Computed values

Crystal & Space group & Case & Theory & Lowest optical phonon at the zone centre (negative if imaginary) [cm⁻¹] \\
\hline
Ti$_{5}$VNiPd & Pmm2 & +4.5% biaxial strain in the (100) plane, other dimensions held & PET-OMat-S (machine-learned potential) & 108.2 \\
MnCoAl & P4/nmm & - & MACE-MPA-0 (machine-learned potential) & 134.9 \\